Calculated properties

Crystal	Symmetry	Case	Functional	Result
Cu2MgLa	P63/mmc	compare: mixture	DFT (LDA)	V_LDA 19.32 Å^3/atom; formation energy in the local density approximation -0.129 eV atom⁻¹
Au2GeF8	P-1	-	r2SCAN+rVV10	density ρ 6.95 g cm⁻³; formation energy ΔE_cp relative to the most competing phases 13 meV/atom; cohesive energy (E_coh) 3.44 eV atom⁻¹
octalithium silicate	P63cm	-	DFT-r2SCAN	bulk elastic modulus 85 GPa
Sc4CoPt	I422	-	r2SCAN, with independent particles	optical constant k of the film at 365 nm 2.17; refractive index n of the film at 365 nm 2.10
silicon disulfide	P21/c	-	DFT-HSE06	calculated minimum direct band gap 4.35 eV
Pd2NaTe3	R-3m	-	DFT-r2SCAN	bulk elastic modulus 28 GPa
TmNi6Ge6	Immm	-	DFT-r2SCAN	modulus of elasticity in shear 74 GPa; Young's modulus E 191 GPa
magnesium cyanamide	R-3m	temperature: 900, bands: hse06, carriers: holes, doping: 19	AMSET without the carriers' screening of phonons (r2SCAN's bands fitted to HSE06's, with spin-orbit coupling)	p-type carrier mobility at 900 K computed with AMSET 1 cm2/V·s; AMSET hole mobility along the second-best axis at 900 K 1 cm2/V·s; relative contribution of polar optical phonons to hole scattering in the pure crystal at 900 K 97 %; intrinsic hole–polar-phonon scattering rate at 900 K 992.2 per ps; AMSET carrier mobility at a p-type doping level of 10¹⁹ cm⁻³ and T = 900 K 1 cm2/V·s; σ (p = 10¹⁹ cm⁻³, 900 K, AMSET) 2 S/cm
Zn4CdSe4S	Imm2	-	Boltzmann equation in r2SCAN	off-diagonal share of the lattice thermal conductivity at 300 K from r2SCAN Boltzmann transport 1.92 %; max-to-min anisotropy ratio of the phonon thermal conductivity at 300 K from r²SCAN BTE calculations 1.34; lattice thermal conductivity along the least conductive direction at 300 K (BTE, r2SCAN) 8.23 W/m-K; average phonon linewidth-to-frequency ratio at 300 K from the Boltzmann transport equation with r2SCAN 1.17 %; κ_l,avg at T = 300 K (r²SCAN) 9.54 W/m-K
AlTiHf(10-13)	P63/mmc	-	DFT-r2SCAN	WF 3.84 eV
antiperovskite TlEr3C(310)	Pm-3m	-	DFT-PBEsol	WF 3.04 eV
Ag2CuSbO4	P1	-	DFT-HSE06	magnetic moment 0.00 μ_B/atom